We ran LAK ΔSCF on r2SCAN geometries on a Zr atom (bonded to 7 O at 2.12 to 2.38 Å; 3.3 Å into the monoclinic ZrO2(010) from the electrode's outer plane) in a stack of TiN(001)/m-ZrO2(010)/TiN(001) stack with 5.5 extra O atoms per nm² (remark: atoms' shifts narrowly missed their lab check; one small model of the interface; a final state screened by an electron from the metal, up to 1 eV under the poorly screened one; the oxide's binding energies are probably too high) and found that its Zr 3d binding energy relative to gas-phase ZrF4 (solid referenced to the Fermi level, gas to the vacuum level) is -8.80 eV.